Computed values

PBEsol predicts that TaWTi2N4 [P3m1, #156] (+0.8% [0001] uniaxial strain) has a strain averaged over the two transverse directions of -0.204 %.